PaCr2Li3Te6 [#12] | r2SCAN+rVV10 | resistivity–mean free path product along the worst axis: 262 ×10⁻¹⁶ Ω m² | charge-current spin polarization P_j: 100 %
Ag9Mg3Y2 [#21] | r²SCAN | resistivity–mean free path product along the worst axis: 17.2 ×10⁻¹⁶ Ω m²
Ga3Pd2NiMg3 [#189] | r²SCAN | resistivity–mean free path product along the worst axis: 13.4 ×10⁻¹⁶ Ω m²
Zn5Ni5La2 [#47] | r²SCAN | resistivity–mean free path product along the worst axis: 19.0 ×10⁻¹⁶ Ω m²
YCu4Zn8 [I4/mmm] | r²SCAN | resistivity–mean free path product along the worst axis: 12.8 ×10⁻¹⁶ Ω m²
La2RhZn3Ge4 [P-4m2] | r²SCAN | resistivity–mean free path product along the worst axis: 25.0 ×10⁻¹⁶ Ω m²
BiPd4Ba2As3 [#115] | r²SCAN | resistivity–mean free path product along the worst axis: 72.1 ×10⁻¹⁶ Ω m²
Sc4Ru2ZnSn [R-3m] | r²SCAN | resistivity–mean free path product along the worst axis: 18.0 ×10⁻¹⁶ Ω m²